DFT results

Q: What does PBEsol give for InGa₂As₂Sb in Cm, no. 8?
A: The elastic Debye temperature is 256.2 K.

Q: What does vdW-DF-cx give for Hf2CrPd in Fm-3m?
A: The density of states within about 0.2 eV of the Fermi level is 0.724 states/eV per atom and the mean Fermi velocity is 2.589 10⁵ m/s.

Q: What does RPA@r2SCAN give for Li2LaInO4 in I-42m?
A: The formation energy is -2.45 eV per atom.

Q: What does HSE06 give for Al₂Ga₂AsSb₃ in Pmm2, no. 25?
A: The volume is 27.5 Å³ per atom.

Q: What does PBEsol give for the Zr-Ag-Al compound ZrAgAl in P-6m2, no. 187?
A: The lowest optical phonon at the zone centre (negative if imaginary) is 107.9 cm⁻¹.

Task: estimate the r2SCAN result for the Mo-Ru compound MoRu in Pmma, no. 51.
Answer: volume 14.6 Å³ per atom

Task: estimate the HSE06 result for magnesium indium nitride (Mg₆In₂N) in P4/mmm, no. 123.
Answer: lowest optical phonon at the zone centre (negative if imaginary) 83.34 cm⁻¹

Q: What does HSE06 give for the Mg-Sc-Hf compound MgScHf in P3m1, no. 156?
A: The density of states within about 0.2 eV of the Fermi level is 0.575 states/eV per atom, the mean Fermi velocity is 2.520 10⁵ m/s, the shear modulus (Hill average) is 43.81 GPa, the Young's modulus (Hill average) is 106.6 GPa, the elastic constant C11 is 136.7 GPa and the elastic constant C12 is 40.78 GPa.

Task: estimate the HSE06 result for the Nb-Mo compound Nb₃Mo₅ in P-4m2, no. 115 (remark: doubtful: it includes the strain energy of another functional's geometry).
Answer: formation energy -0.10 eV per atom

Q: What does PET-MAD-S 1.6 (machine-learned potential) give for BaSrScNbO₆ in Cm, no. 8 (under biaxial strain of +1% in the (001) plane)?
A: The volume is 13.8 Å³ per atom.

Q: What does LDA give for the Ca-Pt-Sn compound CaPtSn in P4/nmm, no. 129 (remark: doubtful: it includes the strain energy of another functional's geometry)?
A: The formation energy is -0.78 eV per atom.

Task: estimate the PBEsol+DMFT result for manganese aluminum oxide (MnAlO₃) in R-3, no. 148 (remark: not the ground state).
Answer: largest lasting moment of a d shell in the paramagnet 3.892 μB and largest instantaneous moment of a d shell 3.966 μB